[r2SCAN with HSE06 band edges] monoclinic Ca3Ga2P4 (space group #15), Li(Ca), 8f site at (0.12, 0.37, 0.98): acceptor ionization energy (0/1-) = 0.01 eV, (0/1-) charge transition level below the CBM = 1.67 eV
[DFT-HSE06] 2H-MoS2 (space group P63/mmc), Sc on Mo's site (remark: further charges may be stable): acceptor ionization energy (0/1-) = 0.11 eV, (0/1-) charge transition level below the CBM = 1.34 eV, (1-/2-) charge transition level above the VBM = 0.96 eV, (1-/2-) charge transition level below the CBM = 0.49 eV
[r2SCAN with HSE06 band edges] argyrodite-type Ag7S6Ta (space group #7), Ti(Ta): acceptor ionization energy (0/1-) = 0.09 eV, (0/1-) charge transition level below the CBM = 1.60 eV
[r2SCAN+rVV10 with HSE06 band edges] monoclinic BaSb2Se4 (space group #14), N(Se), on the 4e position, fractional coordinates 0.4, 0.08, 0.4 (remark: further charges may be stable): (1+/1-) charge transition level above the VBM = 0.11 eV, (1+/1-) charge transition level below the CBM = 1.54 eV